{"compound": "SrAg2Bi2", "space_group": "#129", "system": "(100) face, 7.1 Å film", "method": "HSE06", "remark": "doubtful: it includes the strain energy of another functional's geometry", "surface energy per unit area [J/m²]": 0.53}
{"compound": "Ru2Ni2Cu", "space_group": "#139", "system": "(110) face, 5.5 Å film", "method": "PBEsol", "surface energy per unit area [J/m²]": 2.82}
{"compound": "Co2Ag", "space_group": "#164", "system": "(10-10) face, 4.5 Å film", "method": "HSE06", "remark": "doubtful: it includes the strain energy of another functional's geometry", "surface energy per unit area [J/m²]": 1.25}
{"compound": "Al2AsBi", "space_group": "#122", "system": "(110) face, 8.5 Å film", "method": "PET-OMAD-S (machine-learned potential)", "surface energy per unit area [J/m²]": 0.55}
{"compound": "Ca3AuIn3Ge2", "space_group": "#189", "system": "(10-10) face, 6.3 Å film", "method": "PET-OMat-S (machine-learned potential)", "surface energy per unit area [J/m²]": 0.78}
{"compound": "TlCuHfS3", "space_group": "#63", "system": "(110) face, 3.5 Å film", "method": "vdW-DF3-opt2", "remark": "doubtful: it includes the strain energy of another functional's geometry", "surface energy per unit area [J/m²]": 0.96}
{"compound": "Cs2PdTe2", "space_group": "#71", "system": "(100) face, 8.1 Å film", "method": "PET-OMAD-S (machine-learned potential)", "surface energy per unit area [J/m²]": 0.46}
{"compound": "Cs2SiH6", "space_group": "#164", "system": "(11-20) face, 11.5 Å film", "method": "PBEsol+D3", "remark": "doubtful: it includes the strain energy of another functional's geometry", "surface energy per unit area [J/m²]": 0.41}
{"compound": "TiIrCoGe", "space_group": "#119", "system": "(100) face, 5.8 Å film", "method": "vdW-DF-cx", "remark": "doubtful: it includes the strain energy of another functional's geometry", "surface energy per unit area [J/m²]": 2.69}
{"compound": "Sc3CoIn2", "space_group": "#123", "system": "(110) face, 4.5 Å film", "method": "vdW-DF2", "remark": "doubtful: it includes the strain energy of another functional's geometry", "surface energy per unit area [J/m²]": 0.97}
{"compound": "RhPt2", "space_group": "#141", "system": "(001) face, 17.4 Å film", "method": "PBEsol", "surface energy per unit area [J/m²]": 2.57}
{"compound": "Ca2AlSi", "space_group": "Amm2", "system": "(010) surface, 19.9 Å film", "method": "PET-OMat-S (machine-learned potential)", "surface energy per unit area [J/m²]": 0.75}